ordered In0.75Al0.25P (space group #24) by GFN1-xTB (tight binding) → volume 25.1 Å³ per atom
LiZnB2 (space group #187) by PBE → density of states within about 0.2 eV of the Fermi level 0.154 states/eV per atom, mean Fermi velocity 10.40 10⁵ m/s